Computed values

compound & space group & functional & average bond length from V to its 7 closest atoms [angstrom] & average bond length from Mo to its 7 closest atoms [angstrom] \\
\hline
B4Mo3V & Pm & DFT (r2SCAN) & 2.307 & 2.340 \\